| formula | space group | case | functional | remark | result |
|---|---|---|---|---|---|
| SiO2/4H-SiC structure with polar interfaces | - | C atom (bonded to 3 Si at 1.79 to 1.80 Å; 2.0 Å from the defect's centre; 5.9 Å into the 4H-SiC from the interface at the C face (000-1) of 4H-SiC) at a Si vacancy (charge -2; spin moment 2 μB; 3.8 Å into the 4H-SiC from the interface at the C face (000-1) of 4H-SiC) in a stack | PBEsol ΔSCF on HSE06 geometries | atoms' shifts narrowly missed their lab check; one small model of the interface | initial-state part of the C 1s shift (relative to the same atom without the defect) -1.80 eV; final-state (screening) part of the C 1s shift (relative to the same atom without the defect) -0.59 eV |
| (2×2)-O_hcp/Ru(0001) at θ_O = 0.25 | - | C atom (bonded to 3 H and C; one of 2 alike) of intact adsorbed HNEt2, adsorbed at an areal density of 0.99/nm² | r2SCAN ΔSCF on r2SCAN+rVV10 geometries | not checked against measurements | initial-state part of the C 1s shift (relative to C bonded to 3 H and C in gaseous HNEt2, after adding the adsorbate-free surface's work function) 1.19 eV |
| (111)-oriented TiN with O on every N site of the next growth layer and H attached to one of every three such O atoms | - | C atom (in C2H6Al; bonded to 3 H and Al; C-Al 1.99 Å) of the adsorbed product of the step O-H* + AlMe3 → O-AlMe2* + CH4, adsorbed at an areal density of 1.08/nm² | r2SCAN ΔSCF on r2SCAN+rVV10 geometries | not checked against measurements; an idealized termination; the product may have lower forms | initial-state part of the C 1s shift (relative to C bonded to 3 H and Al in gaseous AlMe3, after adding the adsorbate-free surface's work function) -0.48 eV |
| monoclinic ZrO2 | P21/c | C on O's site next to C on O's site, charge 0, on the O site with 4 Zr at 2.15 to 2.27 Å and the O site with 3 Zr at 2.05 to 2.16 Å, atom: C with 1 C at 1.37 Å and 4 Zr at 2.16 to 2.52 Å, part of the defect | r2SCAN ΔSCF | such values missed their lab check | initial-state part of the C 1s shift (relative to interstitial C at charge +4) -8.03 eV |